First-principles data

Within transition-state theory on rev-vdW-DF2//r²SCAN+rVV10 (no better than guessing on published processes), the initial uptake of bis(cyclopentadienyl)dimethylhafnium after the inhibitor bis(dimethylamino)dimethylsilane (100 Pa; a layer with a one-molecule gap in each cell wherever it stays) on pristine W(110) compared with an amorphous Si3N4 surface carrying 4.3 NH2 and 4.3 NH groups per nm² (precursor at 10 Pa) (remark: this method missed its lab check on sticking probabilities; first steps on ideal surfaces, not a film's selectivity; one patch of a glass that a learned potential made; the slab has a lower form; this approach missed its lab check on selectivity; uptake on W(110) is rough) is found to have a log10 of the W(110)/Si3N4 uptake rate ratio at 150 °C of 9.5.